DFT results

Calculations on cubic MoNi$_{3}$ (Pm$\bar{3}$n, cubic) with RPA@r²SCAN yield an energy relative to the Pmmn structure of 78.42 meV/atom.
Calculations on hexagonal MoCu$_{3}$ (P6$_{3}$/mmc, hexagonal) with MACE-MPA-0 (machine-learned potential) yield an energy relative to the Pmmn structure of 1.47 meV/atom.